compound; system; theory; remark; net Al growth per cycle at 200 °C [atoms/nm²]; net Ni growth per cycle at 200 °C [atoms/nm²]
thermal ALD of NiAl on Al-terminated NiAl(100) from NiCp(NO), then Al(CH3)3, then H2; doses: 10 Pa for 2 s then 100 Pa for 10 s then 100 Pa for 10 s, with 5 s purges; a mean-field microkinetic model on RPBE//rev-vdW-DF2 (worse than guessing on published processes); "this model missed its lab check; growth from the precursor alone may be false; the precursor already loosens a ligand as it lands; the model has no sink for the precursor's carbon, so any that stays limits growth; saturation is unsure, as dense layers rebuild the surface; no growth of NiAl, with solid C favoured; that may be false, as this functional puts deposition too far uphill"; 0.0054; 0.0053